* MnMgC$_2$O$_6$ in R-3, rhombohedral: r²SCAN+rVV10 net magnetic moment μ 0.50 μ_B/atom
* Nb$_3$B$_4$ in Immm, orthorhombic, [010]–[001] shear strain: +4.5%: PET-OMat-S (machine-learned potential) (remark: without LO-TO splitting) highest Γ-point phonon frequency 740 cm⁻¹
* Al₂Mn₄ScLaMg₂ in C222: AM05 net magnetic moment μ 0.37 μ_B/atom
* PbCd4Se5 in I-4: r²SCAN+SOC mean atomic volume 30.8 Å3/atom
* Sb$_3$Ga$_2$PAs$_4$ in Imm2, orthorhombic: DFT (PBEsol) E$_f$ 0.11 eV per atom
* In4Al2AsSb5 in P3m1, +2% biaxial strain in the (0001) plane: DFT (r2SCAN) mean atomic volume 33.0 Å3/atom
* LuSi$_2$NbO$_8$ in I-4m2, tetragonal: DFT (PBEsol) (remark: doubtful: two programs disagree under PBEsol) electron effective mass m* 2.09 mₑ
* CdZnGeO4 in Imma: DFT (r2SCAN) E$_f$ -1.51 eV per atom
* ZnMoNb$_2$ in P4/mmm, tetragonal: M06-SX (remark: doubtful) ⟨v$_F$⟩ 6.110 10⁵ m/s
* PbBeSb$_2$ in I-42d, tetragonal, biaxial ε$_∥$ = +1%, (100) plane: PET-OMAD-S (machine-learned potential) total energy per atom referenced to zero strain 1.002 meV/atom, mean in-plane normal stress in the tension-positive convention 0.555 GPa
* Mo$_2$GaInO$_8$ in P-3m1, trigonal: DSH calculated E$_g$^dir 5.185 eV
* In2AlAs3 in P3m1: DFT (r2SCAN) crystallographic density D$_x$ 5.023 g/cm3, mean NN distance 2.544 Å, a-axis lattice constant 4.215 Å, c 10.34 Å, average As-site bond length (4 nearest neighbors) 2.584 Å
* Zn$_3$Cd$_2$SSe$_4$ in R3m, rhombohedral: Hartree-Fock+SOC calculated E$_g$^dir 7.616 eV
* Pt$_2$RuV in P4/mmm, tetragonal: DFT-LDA calculated VBM–CBM gap 0.00 eV
* Ba$_2$P in Fm-3m, cubic: DFT (PBEsol) N(E) within ~0.2 eV of E$_F$ 0.821 states/eV per atom, ⟨v$_F$⟩ 3.316 10⁵ m/s, Voigt–Reuss–Hill shear modulus 10.85 GPa, aggregate Young's modulus Y (VRH) 29.29 GPa, elastic modulus C$_{11}$ 61.92 GPa, elastic modulus C$_{12}$ 18.03 GPa
* Cu$_2$YLaSi$_2$ in P-3m1, trigonal: PET-MAD-S 1.6 (machine-learned potential) elastic modulus C$_{44}$ 44.12 GPa, ν$_H$ 0.265, longitudinal wave speed c$_L$ in a polycrystal 5.028 km s⁻¹, polycrystalline transverse sound velocity 2.844 km s⁻¹, Debye temperature Θ$_D$ from the average sound velocity 346.4 K
* Bi$_2$STeBr$_2$ in P3m1, trigonal: rVV10 mean atomic volume 33.0 Å3/atom
* Hf$_6$TeSe$_3$ in Amm2, orthorhombic, biaxial ε$_∥$ = +1%, (001) plane: r²SCAN+rVV10 N(E) within ~0.2 eV of E$_F$ 0.332 states/eV per atom, total energy per atom referenced to zero strain 3.439 meV/atom, mean in-plane normal stress in the tension-positive convention 2.466 GPa
* Sc2HfS4 in Cmmm: hybrid DFT (HSE06) Debye temperature Θ$_D$ from the average sound velocity 415.8 K
* Ru2Al3 in I4/mmm, -1.5% biaxial strain in the (110) plane: PET-MAD-S 1.6 (machine-learned potential) mean atomic volume 13.3 Å3/atom
* Ir$_2$TiSc in Cmmm, orthorhombic: hybrid DFT (HSE06) N(E) within ~0.2 eV of E$_F$ 0.378 states/eV per atom, ⟨v$_F$⟩ 5.793 10⁵ m/s
* Na2InAlSeS3 in P1: DFT (PBEsol) E$_f$ -1.01 eV per atom
* RuWTa$_2$ in Fm-3m, cubic: DFT (PBEsol) N(E) within ~0.2 eV of E$_F$ 0.418 states/eV per atom, ⟨v$_F$⟩ 3.742 10⁵ m/s
* Zn₃AsBr₃ in No. 6: DFT (r2SCAN) static dielectric constant ε$_0$ 8.6